Computed values

| Compound | Space group | Case | Theory | Remark | Result |
|---|---|---|---|---|---|
| MnP-type TeZr | - | (110) surface plane, d_slab = 10.0 Å | PBEsol | - | γ_surf 1.3 J/m^2 |
| CSn2Y4 | I4/mmm, #139 | neutral vacant Y site (Va_{Y}) (10-fold site), 35-atom supercell | r²SCAN | - | largest atomic shift in the host crystal 0.353 Å |
| Ag2W5 | C2/m, #12 | (100) surface plane, d_slab = 9.2 Å | PBEsol | - | workfunction 4.6 eV |
| RbHgF2Br | P21/m | (110) surface, 3.9 Å film | HISS | - | calculated band gap 5.2 eV |
| AlN3Ti4 | P63/mmc, #194 | Al-site W (W_{Al}), 12.5% W-doped | HSE06 | - | calculated E_LUMO − E_HOMO 0.000 eV |
| La2Rh2Zn | - | thin (001)-oriented layer, ca. 12 Å thick, in the ordered crystal's own setting | optB88-vdW | - | workfunction 3.2 eV |
| BrCs2I3Sn | Immm, #71 | (100) surface plane, d_slab = 8.6 Å | HISS | - | calculated band gap 2.0 eV |
| Pd6Sn2P | P31m | neutral C interstitial, 27-atom cell | HSE06 | - | electronic density of states near the Fermi level (within about 0.4 eV) 0.274 states/eV per atom |
| NbPd2 | I4/mmm, #139 | (100) surface plane, d_slab = 6.7 Å | r2SCAN+D3(BJ) | - | γ_surf 3.0 J/m^2 |
| NTaV2 | C2/m, #12 | (010) surface plane, d_slab = 8.7 Å | TM | - | workfunction 4.4 eV |
| Mg2Hg2ZnS5 | Cm | neutral S vacancy (next to 1 Hg, 1 Mg and 2 Zn), 30-atom cell | M05-2X | - | calculated largest E_g near the Fermi energy 5.010 eV; calculated E_LUMO − E_HOMO 5.010 eV |
| Be3MnSe4 | P-43m, #215 | - | PBEsol | not the ground state | E_f -0.6 eV per atom |
| Sr2Pb2Sb2O | I4mm | - | LDA | doubtful: it includes the strain energy of another functional's geometry | E_f -1.0 eV per atom |
| Ti4InGeN2 | P-6m2 | - | PBEsol | - | electronic density of states near the Fermi level (within about 0.2 eV) 0.528 states/eV per atom; polycrystalline shear modulus in the Voigt-Reuss-Hill approximation 91.19 GPa; modulus of elasticity (Hill average) 231.2 GPa; second-order elastic constant C11 263.0 GPa; second-order elastic constant C12 101.2 GPa; second-order elastic constant C13 122.9 GPa |
| NaPS3 | P21/m, #11 | S-site Cl (Cl_{S}) (site 1 of 5), on 1 of 24 sublattice sites | PBEsol | - | net spin magnetic moment per cell 1 Bohr magnetons; highest spin magnetic moment among all atomic sites 0.199 Bohr magnetons |
| Pb4S3Se | P21/m | - | HSE06 | - | a 8.517 Å; b 4.257 Å; lattice constant c 12.77 Å; ρ 7.637 g cm⁻³; avg. NN distance r_NN 2.978 Å; angle β between the conventional lattice vectors a and c 109.4 ° |
| MgZn3O4 | Cmcm | (110) surface, 11.0 Å film | HSE12s | doubtful: it includes the strain energy of another functional's geometry | γ_surf 0.9 J/m^2 |
| Ag2Pd5 | C2/c, #15 | (001) surface plane, d_slab = 3.6 Å | r²SCAN | - | γ_surf 1.6 J/m^2 |
| Al2La3O9Ti | Cmmm, #65 | neutral vacant La site (Va_{La}) (site 2 of 2), 30-atom host supercell, chemical potentials taken from the elemental phases | r2SCAN+D3(BJ)-ATM | doubtful: it includes the strain energy of another functional's geometry | formation enthalpy 6.3 eV |
| scheelite-type BaWO4 | I41/a | Gd substituting for Ba, 12.5% Gd | HSE06 | doubtful: the cells may differ in a second way, such as a distortion that only some of them made, so their differences needn't come from the stated change | calculated largest E_g near the Fermi energy 5.218 eV; calculated E_LUMO − E_HOMO 0.000 eV |
| FeSi-type RuSi | P213, #198 | Si-site Zn (Zn_{Si}), on 1 of 16 sublattice sites | PET-OMAD-S+D3(BJ) (machine-learned potential) | - | substitution energy 1.8 eV |
| Ga4BP5 | R3m | (11-20) surface, 5.6 Å film | rMS-RPBEl | - | E_vac − E_CBM 4.6 eV |
| Mo2Se3Te | P2/m | sheet, 1 layer | HSE06+D3 | doubtful | ionization potential 5.8 eV |
| PdTiZr | I4mm, #107 | (110) surface plane, d_slab = 11.2 Å | optPBE-vdW | - | electronic density of states near the Fermi level (within about 0.2 eV) 1.100 states/eV per atom |